Calculated properties

At the r²SCAN+D3(BJ) level, the (001) surface of vanadium(III) oxyfluoride in P4<sub>1</sub>2<sub>1</sub>2 (12.1 Å film) shows an ionization energy of 3.90 eV.
At the HISS+SOC level, the (10-11) surface of ilmenite-type calcium metastannate (4.5 Å film) shows a calculated smallest direct gap of 4.742 eV.
At the hybrid DFT (HSE06) level, the (110) surface of Sr3Cu2In4 in C2/m (17.2 Å film) shows a calculated band gap of 0.00 eV.
According to SOGGA, a sulfur-for-oxygen substitution (4-fold site) in Ca<sub>2</sub>PtO<sub>4</sub> in Cmmm (1 in 16) has a calculated widest gap near the Fermi level of 1.092 eV and a calculated gap between filled and empty levels of 1.092 eV.